Y₆Sb₂Te₃Se in C2/m, No. 12 was studied in r²SCAN+rVV10, where its shortest Y–Se bond length equals 2.85 angstrom, its shortest Y–Sb bond length equals 3.01 angstrom and its shortest Y–Te bond length equals 3.08 angstrom.
TlCsGeSe₂S in P-1, No. 2 was studied in r²SCAN+rVV10, where its shortest Ge–S bond length equals 2.29 angstrom, its shortest Ge–Se bond length equals 2.30 angstrom, its shortest Tl–Se bond length equals 3.03 angstrom and its shortest Cs–Se bond length equals 3.58 angstrom.
MgAg₂AsS₄ in I-4, No. 82 was studied in DFT (r2SCAN), where its shortest As–S bond length equals 2.34 angstrom, its shortest Mg–S bond length equals 2.45 angstrom and its shortest Ag–S bond length equals 2.54 angstrom.
Li₅SbO₄ in P2₁/m, No. 11 was studied in DFT (r2SCAN), where its shortest Li–O bond length equals 1.87 angstrom and its shortest Sb–O bond length equals 1.95 angstrom.
Within r²SCAN+rVV10, Sc₄Cu₃Te₈ in Imm2, No. 44 is found to have a shortest Cu–Te bond length of 2.56 angstrom, a shortest Cu–Sc bond length of 2.82 angstrom and a shortest Sc–Te bond length of 2.87 angstrom.
CsLiPaTe3 in P21/m was studied in r²SCAN+rVV10, where its shortest Li–Te bond length equals 2.77 angstrom, its shortest Pa–Te bond length equals 3.00 angstrom and its shortest Cs–Te bond length equals 3.84 angstrom.
BaPdP2 in Cmcm was studied in DFT (r2SCAN), where its shortest Pd–P bond length equals 2.42 angstrom, its P–P nearest-neighbor distance equals 2.47 angstrom and its shortest Ba–P bond length equals 3.27 angstrom.
CrAl5 in P6322 was studied in DFT (r2SCAN), where its Al–Al nearest-neighbor distance equals 2.73 angstrom and its shortest Cr–Al bond length equals 2.73 angstrom.
Within r²SCAN+rVV10, C19H16ClRh in C2 is found to have a shortest C–H bond length of 1.08 angstrom, a C–C nearest-neighbor distance of 1.39 angstrom, a shortest Rh–C bond length of 2.08 angstrom and a shortest Rh–Cl bond length of 2.39 angstrom.
SnInZr₄ in P4/mcc, No. 124 was studied in DFT (r2SCAN), where its In–In nearest-neighbor distance equals 2.85 angstrom, its Sn–Sn nearest-neighbor distance equals 2.85 angstrom and its Zr–Zr nearest-neighbor distance equals 2.93 angstrom.
ZnCu₄Mn in C2/m, No. 12 was studied in DFT (r2SCAN), where its Cu–Cu nearest-neighbor distance equals 2.54 angstrom, its shortest Cu–Zn bond length equals 2.57 angstrom and its shortest Mn–Cu bond length equals 2.58 angstrom.
Au₃Cu₄Pd in Pmma, No. 51 was studied in DFT (r2SCAN), where its shortest Cu–Au bond length equals 2.64 angstrom and its shortest Pd–Cu bond length equals 2.65 angstrom.
SrCaU2O8 in R-3m was studied in DFT (r2SCAN), where its shortest U–O bond length equals 1.96 angstrom, its shortest Ca–O bond length equals 2.41 angstrom and its shortest Sr–O bond length equals 2.52 angstrom.
AmYN₂ in R-3m, No. 166 was studied in DFT (r2SCAN), where its shortest Y–N bond length equals 2.46 angstrom and its shortest Am–N bond length equals 2.48 angstrom.
Bi₂CaSrCs₂ in P-4m2, No. 115 was studied in r²SCAN+rVV10, where its shortest Ca–Bi bond length equals 3.31 angstrom, its shortest Sr–Bi bond length equals 3.31 angstrom and its shortest Cs–Bi bond length equals 3.90 angstrom.
Within DFT (r2SCAN), Ti3ZnIn in C2/m is found to have a shortest Ti–Zn bond length of 2.71 angstrom, a Ti–Ti nearest-neighbor distance of 2.76 angstrom and a shortest Ti–In bond length of 2.83 angstrom.
Within r²SCAN+rVV10, C₁₄H₁₈CuN₄O₁₄ in P-1, No. 2 is found to have a shortest H–O bond length of 0.97 angstrom, a shortest H–C bond length of 1.08 angstrom, a shortest C–O bond length of 1.22 angstrom, a shortest N–O bond length of 1.23 angstrom, a shortest N–C bond length of 1.34 angstrom and a C–C nearest-neighbor distance of 1.38 angstrom.
Within DFT (r2SCAN), cesium dithionate in P6₃mc, No. 186 is found to have a shortest S–O bond length of 1.46 angstrom and a shortest Cs–O bond length of 3.16 angstrom.
NbRb₆P₄ in P6₃mc, No. 186 was studied in r²SCAN+rVV10, where its shortest Nb–P bond length equals 2.39 angstrom and its shortest Rb–P bond length equals 3.39 angstrom.
Within DFT (r2SCAN), ScY₃Si₂C in Immm, No. 71 is found to have a shortest Sc–C bond length of 2.21 angstrom, a shortest Y–C bond length of 2.31 angstrom and a shortest Y–Si bond length of 2.98 angstrom.
Within DFT (r2SCAN), Al₁₉Co₆U₂ in C2/m, No. 12 is found to have a shortest Co–Al bond length of 2.31 angstrom and a shortest U–Al bond length of 3.00 angstrom.
VLaGe in P4/nmm, No. 129 was studied in DFT (r2SCAN), where its shortest V–Ge bond length equals 2.63 angstrom and its shortest La–Ge bond length equals 3.10 angstrom.
Cs₃AsCl₆ in P2₁/c, No. 14 was studied in r²SCAN+rVV10, where its shortest As–Cl bond length equals 2.50 angstrom and its shortest Cs–Cl bond length equals 3.28 angstrom.
InNbRh₂ in Fm-3m, No. 225 was studied in DFT (r2SCAN), where its shortest Rh–In bond length equals 2.76 angstrom and its shortest Rh–Nb bond length equals 2.76 angstrom.
Ga₆ScY in P-6m2, No. 187 was studied in DFT (r2SCAN), where its Ga–Ga nearest-neighbor distance equals 2.68 angstrom, its shortest Sc–Ga bond length equals 2.95 angstrom and its shortest Y–Ga bond length equals 3.00 angstrom.
Within r²SCAN+U, Ta₂CoMg₂O₈ in C2/c, No. 15 is found to have a shortest Ta–O bond length of 1.83 angstrom, a shortest Mg–O bond length of 1.98 angstrom and a shortest Co–O bond length of 2.07 angstrom.
Within DFT (r2SCAN), MgTiCuZn in F-43m is found to have a shortest Mg–Cu bond length of 2.69 angstrom, a shortest Mg–Zn bond length of 2.69 angstrom and a shortest Ti–Cu bond length of 2.69 angstrom.
Within DFT (r2SCAN), GaIn₃Au₄Ba₂ in P-4m2, No. 115 is found to have a shortest Au–Ga bond length of 2.76 angstrom, a shortest Au–In bond length of 2.76 angstrom and a shortest Ba–In bond length of 3.64 angstrom.
In₂Ag₃Sc₄ in C2/m, No. 12 was studied in DFT (r2SCAN), where its Ag–Ag nearest-neighbor distance equals 2.72 angstrom, its shortest Sc–Ag bond length equals 2.86 angstrom and its shortest Ag–In bond length equals 2.95 angstrom.
HfAg9 in C2/m was studied in DFT (r2SCAN), where its Ag–Ag nearest-neighbor distance equals 2.87 angstrom and its shortest Hf–Ag bond length equals 2.89 angstrom.
AgLaTe₂ in P2₁/c, No. 14 was studied in r²SCAN+rVV10, where its shortest Ag–Te bond length equals 2.77 angstrom and its shortest La–Te bond length equals 3.25 angstrom.
Within DFT (r2SCAN), K₂Hg₃V₂O₁₀H₂ in C2/m, No. 12 is found to have a shortest O–H bond length of 1.00 angstrom, a shortest V–O bond length of 1.67 angstrom, a shortest Hg–O bond length of 2.00 angstrom and a shortest K–O bond length of 2.71 angstrom.